First-principles data

formula, symmetry, theory, DOS within ~0.2 eV of E_F [states/eV per atom]
Nb2ZrSe4Te2, P-3m1, rev-vdW-DF2, 0.565